Simulation summary

| compound | functional | result |
|---|---|---|
| Al(CH3)I(ads) → AlI(ads) + CH3(ads) on η2-phase CuAl(001), Al/Cu-terminated, Miller indices referred to axes b < c < a | rev-vdW-DF2 | breaking Al-C bond distance at the TS 3.12 angstrom; magnitude of the imaginary vibrational wavenumber at the saddle point, slab kept rigid 16 cm^-1; net atomic Bader charges summed over the adsorbate in the transition state -0.90 e; change in forward activation energy on including zero-point energy -0.01 eV |
| reaction AlH(CH3)2Cl* + NiCl* → AlH(CH3)Cl* + Ni(CH3)Cl* on the Al-terminated Ni2Al3(10-11) surface | rev-vdW-DF2 | breaking Al-C bond distance at the TS 2.44 angstrom; C-Ni bond length in the transition state (forming bond) 2.38 angstrom; magnitude of the imaginary vibrational wavenumber at the saddle point, slab kept rigid 143 cm^-1; change in forward activation energy on including zero-point energy -0.04 eV |
| bond scission of adsorbed AlH(CH3)Cl that gives AlHCl* and CH3* on the Al-terminated (100) surface of NiAl | rev-vdW-DF2 | breaking Al-C bond distance at the TS 2.54 angstrom; magnitude of the imaginary vibrational wavenumber at the saddle point, slab kept rigid 79 cm^-1; net atomic Bader charges summed over the adsorbate in the transition state -1.25 e; change in forward activation energy on including zero-point energy -0.03 eV |